{"compound": "O_i near the SiO2/4H-SiC(0001) and (000-1) interfaces (structure model 3)", "system": "4H-SiC (0001) Si-face/SiO2, interface 1, 4.6 Å into the 4H-SiC, charge 0 bonded to 1 C and 1 Si, charge -2 bonded to 3 Si", "method": "HSE06", "remark": "one site in one model; this method missed its lab check", "U_eff (q = -1) [eV]": -1.32}
{"compound": "P at a subsurface interstitial site of the N-terminated ε-phase TaN(10-11) surface", "system": "energetically most favourable site 2.15–4.3 Å into the slab, at 1.2 P atoms per square nanometre", "method": "BEEF-vdW on rescaled rev-vdW-DF2 geometries", "remark": "the same calculation in rev-vdW-DF2 missed its lab check on pure metals; a host atom moved far off its site", "energy of absorption per P atom from PH3 gas with release of 3/2 H2 gas (negative if exothermic) [eV]": 6.37, "relative energy (on-surface phosphorus taken as zero) [eV]": 8.36}
{"compound": "α-quartz SiO2", "space_group": "P3221", "system": "C on O's site next to interstitial Cu, net spin 1 μB at charge 0 and 0 μB at charge -1, in a metastable form at charge -1", "method": "r²SCAN", "remark": "this method missed its lab check", "acceptor ionization energy (0/-1) [eV]": 4.74, "(0/-1) charge transition level below the CBM [eV]": 1.86}
{"compound": "rutile TiO2", "space_group": "P42/mnm", "system": "Pt on Ti's site, net spin 1 μB at charge +1 and 0 μB at charge 0", "method": "HSE06", "remark": "depends on the cell's size; the host also self-traps holes; such energies were too low in their lab check", "vertical photoionization energy for hole emission from charge state +1 [eV]": 1.60}
{"compound": "amorphous InGaZnO4 slab bearing 6.9 OH per square nanometer of surface", "system": "band of the W-O stretch of O bonded to Ga and W (mixed with the Ga-O stretch of O bonded to Ga and W; one mode per cell) at the reacting site before the step O-WF5* + H2O → O-WF4(OH)* + HF (earlier: WF6 binds at O-H and loses F as HF), cell area 1.2 nm²", "method": "r2SCAN+rVV10", "remark": "such values missed their lab check in r2SCAN+rVV10; one small patch, and a learned potential made the glass", "harmonic vibrational frequency [cm-1]": 871, "harmonic vibrational frequency upon H-to-D isotopic substitution [cm-1]": 874}
{"compound": "gas-phase dissociation Si(OMe)3(dmae)⁺ → Si(OMe)2(dmae) + OCH3⁺ (rearranged)", "system": "dmae: 2-dimethylaminoethoxo", "method": "ωB97M-V//ωB97X-D3(BJ)", "remark": "not checked against measurements", "dissociation energy D_0 [eV]": 5.07}
{"compound": "hexagonal Ru", "space_group": "P63/mmc", "system": "Cl–Cl complex, with each Cl sitting off-centre in its own Ru vacancy,, supercell, N_sites = 96", "method": "PBEsol on rescaled r2SCAN geometries", "remark": "the same calculation in r2SCAN missed its lab check on indium's pairs in Cu and Ag; may include binding to the vacancy beside Cl; the two sharing one site, which wasn't tried, may be lower", "binding energy Eb in the most energetically favorable arrangement identified (positive values indicate attraction) [eV]": 1.091}
{"compound": "macedonite (TiPbO3)", "system": "W(Ti)", "method": "HSE06", "remark": "spin-orbit coupling matters here, and is left out; a less sure level; less sure for a partly filled d or f shell; the host's gap is unsure", "donor ionization energy (+1/0) [eV]": 0.12}
{"compound": "clean (110) face of AlAs", "system": "neutral O atom on As's site, 1.36 nm² surface cell", "method": "r2SCAN+rVV10", "remark": "the dopant has lost some of that site's bonds", "Bader charge of O in the fifth subsurface layer [e]": -1.83}
{"compound": "aqueous Si–N cleavage of the Si(NH2)2(OH)-N(SiH3)2 cluster model of SiN_x with water as the reactant and NH3 as the promoter", "system": "associative pathway, 3 additional explicit waters, etchant concentration 1 mol/L", "method": "ωB97M-V/C-PCM//B3LYP-D4", "remark": "this method missed its lab check", "relative Gibbs energy of the pre-reactive complex (25 °C, separated reactants as zero) [kJ/mol]": 32.7, "ΔG_TS1 vs. isolated reactants (Si–O bond making plus 2 H transfers, T = 25 °C) [kJ/mol]": 69.8, "ΔG of the adduct intermediate with respect to the separate reactants at 25 °C [kJ/mol]": 19.4, "Gibbs energy at 25 °C of the second transition state, where the silicon–nitrogen bond breaks, referenced to infinitely separated reactants [kJ/mol]": 78.1, "Gibbs energy ΔG of the post-reactive complex relative to the reactants at infinite separation (25 °C) [kJ/mol]": -1.2}
{"compound": "HfO2/SiO2 bilayer on (001) silicon", "system": "O atom (bonded to 3 Hf at 1.99 to 2.19 Å; 2.8 Å from the defect's centre; 2.9 Å into the amorphous HfO2 from the SiO2/HfO2 interface nearest the channel's upper face) at an O vacancy (charge 0; 4.5 Å into the amorphous HfO2 from the SiO2/HfO2 interface nearest the channel's upper face) in a stack", "method": "r2SCAN ΔSCF on HSE06 geometries", "remark": "atoms' shifts narrowly missed their lab check; one small model of the interface; without the defect, a final state kept from drawing electrons into an empty level; a final state kept from drawing electrons into an empty level", "O 1s core-level shift (CLS) referenced to the same atom in the defect-free cell [eV]": -0.06}
{"compound": "amorphous oxide with a metal composition of In:Ga:Zn = 4:1:1", "system": "O atom (bonded to 2 In and 1 Ga; 3.08 Å from the defect) at an O vacancy holding one H (charge +1; as H on metal; the missing O was bonded to 3 In; nearest metals In at 2.1 Å, In at 2.3 Å, In at 2.5 Å, In at 3.1 Å and In at 3.2 Å)", "method": "LAK on r2SCAN geometries", "remark": "such values missed their lab check; a learned potential made the glass", "electric quadrupole coupling constant C_Q of the O-17 nucleus [MHz]": 5.63}
{"compound": "tetragonal HfSiO4", "space_group": "I41/amd", "system": "nearest-neighbor La(Hf)–H(i) pair, charge 0, C1 symmetry, local vibrational mode: the 2nd highest of 4, a bend or wag of H across its bond to O", "method": "r²SCAN", "fraction of the mode's kinetic energy localized on the defect's H atom": 0.90, "fractional contribution to the kinetic energy of the mode from one oxygen atom located 0.99 Å from the defect hydrogen": 0.05, "fractional contribution to the mode kinetic energy from a Si atom in the neighbourhood of the defect": 0.02, "tilt of the defect H atom's oscillation direction away from the c-axis [°]": 64}
{"compound": "the reaction Al(hfac)(CH3)* → Al(hfac)* + CH3* on Al/Cu-terminated θ-CuAl2(101)", "system": "hfac: hexafluoroacetylacetonate", "method": "harmonic transition-state theory on rev-vdW-DF2", "remark": "this method missed its lab check on barriers", "log10(kf/s⁻¹) at 200 °C": 3.4, "log10(kf/s⁻¹) at 300 °C": 5.0, "log10(kf/s⁻¹) at 400 °C": 6.1, "log10 of the backward rate constant in site⁻¹ s⁻¹ at 300 °C and unit coverages": 9.6}
{"compound": "hexagonal TiB2", "space_group": "P6/mmm", "system": "vacancy-assisted K migration, Ti-site substitutional–vacancy pair, vacancy also on the Ti site", "method": "r²SCAN", "remark": "not checked against measurements; activation energies built on it missed their lab check", "barrier to migration parallel to the (001) plane [eV]": 5.17, "upper bound on the migration barrier for three-dimensional diffusion [eV]": 8.67, "E_saddle,max (solute hops) − E_min (solute–vacancy pair) [eV]": 1.43}
{"compound": "a 6-atom Fe cluster on bare GaN(10-10)", "system": "lowest form found, unreacted with the surface", "method": "r2SCAN+rVV10", "remark": "this method missed its lab check; a larger cell may hold a lower, longer shape; the flat form isn't level", "energy per atom above the bulk-metal reference [eV]": 1.31, "energy released per atom on forming the adsorbed cluster from free gas-phase atoms (positive if exothermic) [eV]": 3.58, "energy required to break up into separate 3- and 3-atom clusters on the surface [eV]": 1.61}
{"compound": "the aqueous cleavage of the Si-O bond of Si(OH)3-OH by H3PO4", "system": "1 further explicit water, etchant at 1 mol/L, associative path", "method": "PBE0-D3(BJ)/SMD//B3LYP-D4", "remark": "this method missed its lab check; in ωB97M-V/SMD it lies below a neighboring minimum, so is no barrier from that side", "relative Gibbs energy of TS1 (Si-O bond forming and H transfer, 25 °C, separated reactants taken as zero) [kJ/mol]": 43.7}
{"compound": "W(110) (clean surface)", "system": "surface W atom (bonded to 10 W, and to Al of the adsorbate; level with the adsorbate-free surface's top heavy atom; W-W 2.69 to 3.17 Å, W-adsorbate Al 3.14 Å) beside the adsorbed product of the step AlCl3 → AlCl2* + Cl*, surface coverage 0.88 nm⁻²", "method": "RPBE ΔSCF on r2SCAN+rVV10 geometries", "remark": "its lab check passed, but had no case like this; the product may have lower forms", "W 4f7/2 core-level binding energy (CLBE, Fermi-level reference, aligned to one measured peak) [eV]": 31.22, "ΔBE(W 4f7/2) vs. the substrate peak [eV]": -0.17}
{"compound": "Sn monomer at a close-packed step on Ir(100)", "method": "PBEsol", "remark": "the same calculation in r2SCAN+rVV10 missed its lab check on barriers", "energy barrier for adatom hops across the upper terrace [eV]": 0.765, "edge-diffusion activation barrier at the lower step edge (hop mechanism) [eV]": 0.549, "energy barrier for an adatom at the upper step edge to hop down to the lower terrace [eV]": 1.076, "ES barrier for descent by hopping, E_saddle(step) − E_saddle(terrace) [eV]": 0.331}
{"compound": "gas-phase dissociative ionization e⁻ + Cu(nacnac)(NCMe) → Cu(NCMe) + nacnac⁺ (rearranged) + 2 e⁻", "system": "NCMe: acetonitrile, nacnac: N,N'-dimethyl-2,4-pentanediiminato", "method": "PBE0-D3(BJ)//ωB97X-D3(BJ)", "remark": "not checked against measurements", "0 K thermochemical threshold energy [eV]": 8.32}
{"compound": "cubic BP", "system": "Cd(B)", "method": "HSE06", "remark": "not converged with the cell's size; not checked against measurements", "ZPL (e⁻ capture at q = 0) [eV]": 1.23, "reorganization energy for electron capture by the q = 0 defect [eV]": 0.12, "mean phonon energy Eph for capture of an electron by the 0 charge state [meV]": 83, "lower bound on the electron–phonon coupling strength (Huang–Rhys S) for electron capture at defect charge 0": 1.5, "configuration-coordinate crossing-point barrier for electron capture by the 0 charge state [eV]": 2.52, "peak emission energy Eem for electron capture at charge 0 (if radiative) [eV]": 1.11}
{"compound": "rhombohedral Sn4AuNi2", "space_group": "R-3m", "method": "r2SCAN + Boltzmann transport", "remark": "this method missed its lab check", "a-axis phonon-limited resistivity at 673 K [uOhm cm]": 18.5, "ρph along the c axis at 673 K [uOhm cm]": 44.8, "phonon-limited electrical resistivity at 673 K, averaged over directions [uOhm cm]": 23.0}
{"compound": "aqueous reaction Si(NHSiH3)(NH2)2-NHSiH3 + HF + HCl (Si–N cleavage, silicon nitride cluster model)", "system": "3 additional explicit water molecules, 1 M preassociated etchant, associative pathway", "method": "ωB97M-V/SMD//B3LYP-D4", "remark": "this method missed its lab check", "relative Gibbs energy of the pre-reactive complex (25 °C, separated reactants as zero) [kJ/mol]": -34.5, "Gibbs free energy of the first transition state (Si-F bond formation) relative to the separated reactants at 25 °C [kJ/mol]": -19.1, "free-energy difference at 25 °C (first intermediate, an adduct, minus separated reactants) [kJ/mol]": -114.0, "Gibbs free energy of TS2 (Si–O bond formation) relative to the separated reactants at 25 °C [kJ/mol]": -69.3, "ΔG(IM2) relative to isolated reactants (adduct, T = 25 °C) [kJ/mol]": -71.0, "ΔG(TS3, 2 H transfers) vs. separated reactants at 25 °C [kJ/mol]": -57.6}
{"compound": "initially bare hexagonal La2O3(0001) after adsorption of 1.7 HF per nm²", "system": "removal of one surface atom as H2O(g), 1.20 nm² surface cell", "method": "rev-vdW-DF2//r2SCAN+rVV10", "remark": "not checked against measurements; a rebuilt layer, which a real surface needn't reach; an upper bound", "E_rem, lowest value among the sites found, any ligands sourced from the surface [eV]": 1.24}
{"compound": "Zn/W co-substituted Pca2₁ ZrO2 (Zn on 6.25% of cation sites, W on 6.25% of cation sites)", "system": "no applied stress, Zr28Zn2W2O64 quasirandom supercell (one configuration), homogeneous reversal via polar-spacer layer interchange", "method": "r²SCAN", "remark": "not checked against measurements; another path to the same state is lower", "polarization reversal barrier [meV per formula unit]": 43.3}
{"compound": "Si", "system": "nearest-neighbor Te(Si)–O(i) pair, total magnetic moment 0 μB for q = +2 and 1 μB for q = +1", "method": "DD-r2SCAN", "mass-weighted lattice relaxation ΔQ between the +2 and +1 charge states [amu^½ Å]": 0.78, "max. atomic displacement, +2/+1 [Å]": 0.09}
{"compound": "polar orthorhombic (Pca21) Hf0.5Zr0.5O2", "system": "clamped to the polar phase's (011) plane at +3% biaxial strain, in its own lowest orientation, one quasi-random Hf16Zr16O64 cell", "method": "r2SCAN+rVV10", "remark": "not checked against measurements", "energy above the polar Pca2_1 film [meV per formula unit]": 0.0}
{"compound": "O vacancy with added N near the Al2O3/Al0.25Ga0.75N(0001) interface", "system": "0.8 Å deep in a-Al2O3 on Ga-face Al0.25Ga0.75N (0001), interface 1", "method": "HSE06", "remark": "one site in one model; shallow levels aren't counted", "equilibrium trap charge state with the Fermi level at Ev of Al0.25Ga0.75N [e]": 3, "q(EF = E_CBM), Al0.25Ga0.75N [e]": -1}
{"compound": "a-InGaO (In:Ga = 1:1)", "system": "Ga atom (bonded to 4 O; 3.98 Å from the defect) (the lower in coupling of 2 such) at an O vacancy (charge 0; the missing O was bonded to 1 In and 2 Ga; nearest metals Ga at 1.5 Å, Ga at 1.7 Å, In at 2.3 Å, In at 3.5 Å and In at 3.6 Å)", "method": "HSE06 on r2SCAN geometries", "remark": "such values missed their lab check; a learned potential made the glass", "nuclear quadrupole coupling constant C_Q of ⁷¹Ga [MHz]": -26.1}
{"compound": "antiferrodistortive TiSrO3", "system": "Mg(Ti), total magnetic moment 1 μB for q = -1 and 0 μB for q = -2", "method": "DD-r2SCAN", "remark": "one charge is never the lowest (negative U); depends on the cell's size; may include a distortion of the host itself; such barriers missed their lab check, and real ones can be far lower", "classical electron trapping barrier from configuration-coordinate potential energy curves, defect charge -1 before capture [eV]": 0.84}
{"compound": "H atom in an interstitial position near the boundary between monoclinic ZrO2(001) and amorphous SiO2", "system": "6.8 Å from interface 2 on the amorphous SiO2 side, Fermi level at the monoclinic ZrO2 VBM, H2 molecules as reference, 1 O neighbours (q = +1), 1 Si neighbours (q = -1)", "method": "HISS", "remark": "one site in one model; its depth differs with its charge; not checked against measurements", "formation energy (q = +1) [eV]": -3.21}
{"compound": "amorphous In-Ga oxide (In:Ga = 1:5)", "system": "H atom (neighbours Ga at 1.58 Å (which has 4 O); nearest O at 2.46 and 2.54 Å) at an O vacancy holding one H (charge 0; as H on metal; the missing O was bonded to 3 Ga; nearest metals Ga at 1.8 Å, Ga at 2.1 Å, Ga at 2.1 Å, In at 3.2 Å and Ga at 3.4 Å)", "method": "LAK on r2SCAN geometries", "remark": "not checked against measurements; a learned potential made the glass; it may ionize in a larger cell; this form is never the stable one in HSE06", "isotropic hyperfine coupling a_iso(¹H) [MHz]": 75.1, "principal ¹H hyperfine coupling constant of least magnitude [MHz]": 72.7, "principal value of A(¹H) with the second-largest magnitude [MHz]": 73.7, "largest-magnitude principal value of the ¹H hyperfine tensor [MHz]": 78.9}